W3MoSi8 [P4/mmm], neutral W vacancy (site 1 of 2), 48-atom cell, from the pure elements by BEEF-vdW (remark: doubtful: it includes the strain energy of another functional's geometry) => defect formation energy 3.60 eV
La2YSc [Cm], neutral Sc monovacancy, 36-atom supercell, elemental reference states by PBEsol => defect formation energy 1.33 eV
Zr2CoSi [Pmc2_1], neutral Si monovacancy, 32-atom supercell, elemental reference states by SevenNet-l3i5 (machine-learned potential) => defect formation energy 2.89 eV
In5Ga3As5Sb3 [Cm], neutral interstitial In, 48-atom supercell, elemental reference states by r²SCAN (remark: doubtful) => defect formation energy 2.06 eV
GeSi3C3Sn [C2], neutral antisite Si on the Sn sublattice, 32-atom supercell, elemental reference states by LDA (remark: doubtful: it includes the strain energy of another functional's geometry) => defect formation energy -0.84 eV
TaNb7As3P5 [C2], neutral As monovacancy (next to 4 Nb and 2 Ta), 32-atom supercell, elemental reference states by SevenNet-l3i5 (machine-learned potential) => defect formation energy 2.69 eV
Pb2SeTe [P4/nmm], neutral antisite Pb on the Se sublattice, 32-atom supercell, elemental reference states by r²SCAN => defect formation energy 2.78 eV
In2Ga8P5Sb5 [Cm], neutral Ga vacancy (site 8 of 8), 40-atom cell, from the pure elements by mBEEF (remark: doubtful: it includes the strain energy of another functional's geometry) => defect formation energy 1.70 eV
LaY5Al4 [P4/mmm], neutral La monovacancy, 40-atom supercell, elemental reference states by PBEsol (remark: doubtful) => defect formation energy 1.73 eV
Ta5NbW3Ru3 [Pm], neutral W monovacancy (site 3 of 3), 24-atom supercell, elemental reference states by rev-vdW-DF2 (remark: doubtful: it includes the strain energy of another functional's geometry) => defect formation energy 2.58 eV
La2PdAs2 [P6_3/mmc], neutral interstitial La, 30-atom supercell, elemental reference states by r2SCAN+SOC (remark: doubtful: it includes the strain energy of another functional's geometry) => defect formation energy 2.13 eV
NaRuBi2O6 [R3], neutral Bi vacancy (site 1 of 2), 30-atom cell, from the pure elements by HSE06 (remark: doubtful: it includes the strain energy of another functional's geometry) => defect formation energy 4.80 eV
Sc2Pt9Zn [P4/mmm], neutral Pt monovacancy (site 4 of 4), 24-atom supercell, elemental reference states by HSE06 (remark: doubtful: it includes the strain energy of another functional's geometry) => defect formation energy 1.70 eV
BaMg6Sn2 [P4/mmm], neutral antisite Sn on the Mg sublattice (14-fold site), 36-atom supercell, elemental reference states by r²SCAN => defect formation energy -0.18 eV
A15 W3Si, neutral Si monovacancy, 32-atom supercell, Si-rich conditions by PBEsol => defect formation energy 3.06 eV
ScMnAlS4 [Imma], neutral antisite Sc on the Mn sublattice, 28-atom supercell, elemental reference states by MACE-MPA-0 (machine-learned potential) => defect formation energy -2.88 eV